1. Cs₂BaCl₄ (#139): r²SCAN (remark: without LO-TO splitting) highest Γ-point phonon frequency 231 cm^-1
2. chalcopyrite CuTlTe₂: GGA-PBEsol (remark: without LO-TO splitting) highest Γ-point phonon frequency 183 cm^-1
3. Cd₃ZnSe₃Te (#8), +1.5% strain along [100], no Poisson relaxation: MACE-MPA-0 (machine-learned potential) (remark: without LO-TO splitting) highest Γ-point phonon frequency 168 cm^-1
4. Cs3TeO4F (P-43m), +1.5% biaxial strain in the (111) plane: r²SCAN (remark: without LO-TO splitting) highest Γ-point phonon frequency 791 cm^-1
5. YHf₂N₃ (#164), uniaxially strained by -1% along [0001]: r²SCAN (remark: without LO-TO splitting) highest Γ-point phonon frequency 533 cm^-1
6. ScHf₄Cu (#123): PET-MAD-S 1.6 (machine-learned potential) (remark: without LO-TO splitting) highest Γ-point phonon frequency 153 cm^-1
7. K2CdZnP2 (P-6m2): PET-OMat-S (machine-learned potential) (remark: without LO-TO splitting) highest Γ-point phonon frequency 310 cm^-1
8. InCu (#194), at p = 20 GPa: GGA-PBEsol (remark: without LO-TO splitting) highest Γ-point phonon frequency 332 cm^-1
9. Mg₂HfTiO₆ (#146), uniaxially strained by -0.75% along [0001]: r²SCAN (remark: without LO-TO splitting) highest Γ-point phonon frequency 775 cm^-1
10. PS2 (C2/m): MACE-MPA-0+D3(BJ) (machine-learned potential) (remark: without LO-TO splitting) highest Γ-point phonon frequency 448 cm^-1
11. W₃Zn₂CdAl₆ (#69): r²SCAN (remark: without LO-TO splitting) highest Γ-point phonon frequency 398 cm^-1
12. ZrHf₂O₆ (#8): MACE-MPA-0 (machine-learned potential) (remark: without LO-TO splitting) highest Γ-point phonon frequency 718 cm^-1
13. Cu₂ZnGeTe₃S (#8), uniaxially strained by +1.2% along [010]: PET-OMAD-S (machine-learned potential) (remark: without LO-TO splitting) highest Γ-point phonon frequency 304 cm^-1
14. SrZn2 (P6/mmm): GGA-PBEsol (remark: without LO-TO splitting) highest Γ-point phonon frequency 161 cm^-1
15. La₃GaO (#123): HSE06 (remark: without LO-TO splitting) highest Γ-point phonon frequency 334 cm^-1
16. Pt₇Te (#225): PET-MAD-S 1.6 (machine-learned potential) (remark: without LO-TO splitting) highest Γ-point phonon frequency 173 cm^-1